{"formula": "Ti3O", "sg": "#149", "case": "(11-23) slab", "xc": "r²SCAN", "workfunction [eV]": 3.78}
{"formula": "La3Ga5O12", "sg": "Ia-3d", "xc": "a fit to the RPA's screening (on r2SCAN's bands)", "inverse screening length [Å⁻¹]": 1.41}
{"formula": "HfMnSb2", "sg": "#164", "xc": "r²SCAN", "formation energy [eV atom⁻¹]": -0.44}
{"formula": "distrontium diborate (Sr2B2O5)", "sg": "#14", "case": "(100) slab", "xc": "r²SCAN", "specific surface energy [J/m^2]": 0.64}
{"formula": "LaCu3Ga4O12", "sg": "#204", "xc": "r²SCAN", "B_0 [GPa]": 215}
{"formula": "Nb2AlC MAX phase", "case": "(10-10) slab", "xc": "r²SCAN", "specific surface energy [J/m^2]": 2.16}
{"formula": "ZrTaN", "sg": "P4/nmm", "xc": "r²SCAN", "cell volume per atom [Å^3/atom]": 14.2}
{"formula": "BaPb(BO3)2", "sg": "#148", "xc": "HSE", "theoretical direct gap E_g^dir [eV]": 4.23, "theoretical band-gap energy (incl. SOC) [eV]": 3.71, "ρ_calc [g/cm³]": 5.63, "energy above the lowest-energy combination of other phases [meV/atom]": -4}
{"formula": "LaSn2", "sg": "#65", "xc": "r²SCAN", "theoretical band gap [eV]": 0.00}
{"formula": "Ag6GeO4(SeO4)", "sg": "#141", "xc": "r²SCAN", "cell volume per atom [Å^3/atom]": 14.4}
{"formula": "Cu8Ti15RuO40", "sg": "#1", "xc": "HSE", "theoretical band gap [eV]": 2.19}
{"formula": "CdWN2", "sg": "#186", "xc": "HSE", "theoretical band gap [eV]": 0.00}
{"formula": "half-Heusler ScRhTe", "xc": "r²SCAN", "ρ_calc [g/cm³]": 7.40, "energy above the lowest-energy combination of other phases [meV/atom]": -83, "atomization energy per atom [eV atom⁻¹]": 5.11}
{"formula": "LiEr3Ir2", "sg": "#123", "xc": "GGA-PBEsol", "area-averaged γ of the equilibrium crystal shape (ECS) [J/m^2]": 0.94, "largest {hkl} Wulff area fraction [%]": 39, "flatness of the Wulff polyhedron": 1.73, "elongation of the Wulff shape": 1, "ECS sphericity": 0.89, "formation energy of a 5 nm nanoparticle [eV atom⁻¹]": -0.421}
{"formula": "Be2Si2AsP3", "sg": "C2", "xc": "HSEsol", "theoretical direct gap E_g^dir [eV]": 1.66, "ρ_calc [g/cm³]": 2.98, "energy above the lowest-energy combination of other phases [meV/atom]": 4}
{"formula": "SrIr2P2", "sg": "P3221", "xc": "r²SCAN", "cell volume per atom [Å^3/atom]": 18.6}
{"formula": "Zr6CN2", "sg": "P42/mnm", "case": "(001) surface", "xc": "r²SCAN", "workfunction [eV]": 3.01}
{"formula": "NaGdO2", "sg": "#141", "case": "(100) slab", "xc": "the study of adsorption in HSE06+D4 (starting from r2SCAN's structures)", "E_ads of CO (HSE06+D4) [eV]": -0.76}
{"formula": "ZnSn(BO3)2", "sg": "#148", "xc": "HSE", "theoretical direct gap E_g^dir [eV]": 5.54}
{"formula": "In3PTe3", "sg": "Pmn21", "xc": "r²SCAN", "shear modulus G [GPa]": 17, "modulus of elasticity [GPa]": 43}
{"formula": "MgIr2", "sg": "#194", "case": "(10-13) slab", "xc": "r²SCAN", "specific surface energy [J/m^2]": 2.02}
{"formula": "Cu2InBSe4", "sg": "#82", "xc": "HSE", "theoretical direct gap E_g^dir [eV]": 1.72, "theoretical band-gap energy (incl. SOC) [eV]": 1.62}
{"formula": "Rh2ZnGa", "sg": "P4/mmm", "case": "(110) surface", "xc": "r²SCAN", "specific surface energy [J/m^2]": 1.85}
{"formula": "Ag2CuAsO4", "sg": "#1", "case": "H_i defect", "xc": "the study of a defect (r2SCAN, against HSE06's band edges)", "defect formation energy (DFE) with E_F at the center of the band gap, under defect-favoring growth conditions [eV]": 0.82}